Simulation summary

r2SCAN meta-GGA gives a (0001)-oriented phenacite-type germanium nitride surface (6.2 Å slab) an electron affinity of 4.88 eV.
PET-OMAD-S (machine-learned potential) predicts that a (010)-oriented TiHfSi4 surface in No. 38 (5.4 Å slab) has a surface energy of 2.11 J/m2.
MACE-MPA-0+D3(BJ) (machine-learned potential) gives Y on the Mg site (site 1 of 2) in Zn2MgO3 in No. 156 (site fraction 1/6) a substitution energy of -0.34 eV.
r2SCAN meta-GGA predicts that a neutral Ru-on-Th antisite in ThRu2Ge2 in I4/mmm (25-atom cell, from the pure elements) has a formation energy of 5.11 eV.
DFT (PBE) gives the (101) surface of TlGaTe2 in I4/mcm (10.5 Å film) an ionization energy of 4.62 eV.
DFT (PBE) gives a (11-20)-oriented Al3GaSb4 surface in No. 160 (8.8 Å slab) an ionization energy of 4.78 eV.
DFT (PBEsol) gives AlInSe3 in No. 161 (remark: doubtful: the gap is so narrow that the bands may be inverted) a hole mass (harmonic mean over directions) of 0.497 m_e.
SevenNet-0 (machine-learned potential) gives the (001) surface of rock-salt InN in Fm-3m (20.9 Å film) a surface energy of 0.23 J/m2.
AM05 predicts that a (11-20)-oriented GaIn2Sb3 surface in No. 156 (9.0 Å slab) has a computed smallest direct gap of 0.898 eV.
DFT (PBEsol) gives a (100) film of InSb (about 12 Å thick) a lattice constant a of 3.172 Å, a lattice constant b of 5.807 Å, a mean distance to the nearest neighbour of 3.014 Å and a height between the outermost atoms of 9.378 Å.
DFT (PBE) predicts that a neutral Sn vacancy in a sheet of ZrSnSe4 (36-atom cell) has an electron affinity of 5.63 eV.
DFT (PBEsol) predicts that Zr2HfN3 in No. 164 has a formation energy of -1.98 eV/atom.
PBE+D3(BJ) gives InGa3Te4 in P3m1 a lattice constant a of 4.138 Å and a lattice constant c of 16.79 Å.
r2SCAN+D3(BJ)-ATM predicts that a slab cut parallel to the (10-11) plane of sodium niobate (≈9 Å thick, O → S substitution at the outermost O sites) has a computed band gap of 3.17 eV.
DFT (PBEsol) gives a (010) slab of sanmartinite (zinc tungstate) (5.8 Å slab) a computed band gap of 3.27 eV.
PBE+D3(BJ) gives an ultrathin sheet of TaNI in No. 156 (2 monolayers) a mean distance to the nearest neighbour of 2.358 Å, a height between the outermost atoms of 20.49 Å and a mean spacing of the layers of 11.46 Å.